First-principles data

1. moissanite-6H (SiC): DFT (PBE) (remark: doubtful: it includes the strain energy of another functional's geometry) total energy with respect to the R3m structure -0.26 meV atom⁻¹